hexagonal CoCu in P-6m2, #187, (11-20) surface, 3.7 Å thick film by PW91 → surface energy per unit area 2.32 J m-2
chalcopyrite zinc silicon phosphide, (110) surface, 17.2 Å thick film by SevenNet-0 (machine-learned potential) → surface energy per unit area 0.63 J m-2
rhombohedral MgO2Zn in R-3m, #166, (10-10) surface, 4.3 Å thick film by MACE-MPA-0+D3(BJ) (machine-learned potential) → surface energy per unit area 2.30 J m-2
hexagonal C2MgY2 in P-6m2, #187, (11-20) surface, 5.6 Å thick film by DFT (PBEsol) → surface energy per unit area 1.34 J m-2
rhombohedral Au2CuSn3 in R-3c, #167, (11-20) surface, 3.7 Å thick film by DFT (PBE) (remark: doubtful: it includes the strain energy of another functional's geometry) → surface energy per unit area 0.64 J m-2
Sc2CO in P-6m2, (11-20) surface, 7.5 Å film by DFT (PBE) (remark: doubtful: it includes the strain energy of another functional's geometry) → surface energy per unit area 1.20 J m-2
hexagonal MoN4Nb2Ti in P-6m2, #187, (11-20) surface, 7.3 Å thick film by PET-MAD-S 1.6 (machine-learned potential) → surface energy per unit area 2.75 J m-2
monoclinic SeTe in C2, #5, (100) surface, 16.7 Å thick film by DFT (PBEsol) → surface energy per unit area 0.52 J m-2
tetragonal BRe2 in I4/mcm, #140, (101) surface, 7.0 Å thick film by PET-OMAD-S (machine-learned potential) → surface energy per unit area 3.37 J m-2
orthorhombic MoSi8W3 in Cmmm, #65, (010) surface, 11.7 Å thick film by DFT (PBEsol) → surface energy per unit area 2.77 J m-2
Mg3Au in P63/mmc, (0001) surface, 4.3 Å film by EAM (force field) → surface energy per unit area 0.44 J m-2
β-Si3N4 in P63/m, (0001) surface, 5.8 Å film by PBE+D3(BJ) (remark: doubtful: it includes the strain energy of another functional's geometry) → surface energy per unit area 2.93 J m-2 [lab value: Si3N4 (phase not stated): mean surface energy = 1.8 J/m² (clean powder surface)]